{"formula": "Ag_Si in NiSi(111) (Ni/Si-terminated, site depth 0.3 Å)", "case": "axes b < a < c", "xc": "rev-vdW-DF2", "h_Ag above the clean-surface top atomic plane [angstrom]": 0.11, "off-site relaxation distance of silver [angstrom]": 0.54, "nearest Ag–Ni separation [angstrom]": 2.56, "nearest Ag–Si separation [angstrom]": 2.59, "partial charge on Ag from Bader analysis [e]": -0.07, "maximum displacement of the host atoms [angstrom]": 0.20}
{"formula": "Ag substituting for one Ti atom at a depth of 4.7 Å in Si-terminated C54 TiSi2(111)", "case": "axes a < b < c", "xc": "rev-vdW-DF2", "remark": "the clean surface is partly reconstructed", "h_Ag above the clean-surface top atomic plane [angstrom]": -4.77, "off-site relaxation distance of silver [angstrom]": 0.09, "nearest Ag–Si separation [angstrom]": 2.59, "nearest Ag–Ti separation [angstrom]": 3.15, "partial charge on Ag from Bader analysis [e]": -0.33, "maximum displacement of the host atoms [angstrom]": 0.20}
{"formula": "Ag_Al in the surface plane of γ-TiAl(110) (Al termination)", "case": "indices of the four-atom cell", "xc": "rev-vdW-DF2", "h_Ag above the clean-surface top atomic plane [angstrom]": 0.11, "off-site relaxation distance of silver [angstrom]": 0.11, "nearest Ag–Al separation [angstrom]": 2.81, "nearest Ag–Ti separation [angstrom]": 2.88, "partial charge on Ag from Bader analysis [e]": -0.83, "maximum displacement of the host atoms [angstrom]": 0.04}
{"formula": "Ag in place of one Co atom 0.2 Å below the Al/Co-terminated CoAl(110) surface", "xc": "rev-vdW-DF2", "h_Ag above the clean-surface top atomic plane [angstrom]": 0.32, "off-site relaxation distance of silver [angstrom]": 0.52, "nearest Ag–Al separation [angstrom]": 2.58, "nearest Ag–Co separation [angstrom]": 2.90, "partial charge on Ag from Bader analysis [e]": -1.06, "maximum displacement of the host atoms [angstrom]": 0.13}
{"formula": "Ag in place of one Nb atom 3.3 Å below the Si-terminated NbSi2(10-12) surface", "xc": "rev-vdW-DF2", "h_Ag above the clean-surface top atomic plane [angstrom]": -3.39, "off-site relaxation distance of silver [angstrom]": 0.11, "nearest Ag–Si separation [angstrom]": 2.59, "nearest Ag–Nb separation [angstrom]": 3.15, "partial charge on Ag from Bader analysis [e]": -0.31, "maximum displacement of the host atoms [angstrom]": 0.17}
{"formula": "Mo(110) with one Mo atom 2.1 Å below the surface replaced by Ag", "xc": "rev-vdW-DF2", "h_Ag above the clean-surface top atomic plane [angstrom]": -2.15, "off-site relaxation distance of silver [angstrom]": 0.02, "nearest Ag–Mo separation [angstrom]": 2.78, "partial charge on Ag from Bader analysis [e]": -0.56, "maximum displacement of the host atoms [angstrom]": 0.16}
{"formula": "Ag in place of one Co atom 0.1 Å below the Co/Si-terminated CoSi(100) surface", "xc": "rev-vdW-DF2", "h_Ag above the clean-surface top atomic plane [angstrom]": 0.49, "off-site relaxation distance of silver [angstrom]": 0.55, "nearest Ag–Si separation [angstrom]": 2.51, "nearest Ag–Co separation [angstrom]": 2.82, "partial charge on Ag from Bader analysis [e]": -0.18, "maximum displacement of the host atoms [angstrom]": 0.17}
{"formula": "one Ag atom in Pd(111) (substitutional site, top surface layer)", "xc": "rev-vdW-DF2", "h_Ag above the clean-surface top atomic plane [angstrom]": 0.17, "off-site relaxation distance of silver [angstrom]": 0.17, "nearest Ag–Pd separation [angstrom]": 2.78, "partial charge on Ag from Bader analysis [e]": 0.10, "maximum displacement of the host atoms [angstrom]": 0.03}
{"formula": "Ag_Ni in NiAl(110) (Al/Ni-terminated, site depth 2.1 Å)", "xc": "rev-vdW-DF2", "h_Ag above the clean-surface top atomic plane [angstrom]": -2.06, "off-site relaxation distance of silver [angstrom]": 0.08, "nearest Ag–Al separation [angstrom]": 2.58, "nearest Ag–Ni separation [angstrom]": 2.79, "partial charge on Ag from Bader analysis [e]": -1.35, "maximum displacement of the host atoms [angstrom]": 0.22}
{"formula": "Ag substituting for one Cu atom at a depth of 3.5 Å in Al-terminated θ-CuAl2(001)", "xc": "rev-vdW-DF2", "h_Ag above the clean-surface top atomic plane [angstrom]": -3.36, "off-site relaxation distance of silver [angstrom]": 0.11, "nearest Ag–Cu separation [angstrom]": 2.54, "nearest Ag–Al separation [angstrom]": 2.63, "partial charge on Ag from Bader analysis [e]": -1.99, "maximum displacement of the host atoms [angstrom]": 0.23}
{"formula": "Ag substituting for one W atom at a depth of 5.1 Å in Si-terminated tetragonal WSi2(112)", "xc": "rev-vdW-DF2", "h_Ag above the clean-surface top atomic plane [angstrom]": -5.08, "off-site relaxation distance of silver [angstrom]": 0.04, "nearest Ag–Si separation [angstrom]": 2.65, "nearest Ag–W separation [angstrom]": 3.22, "partial charge on Ag from Bader analysis [e]": -0.30, "maximum displacement of the host atoms [angstrom]": 0.15}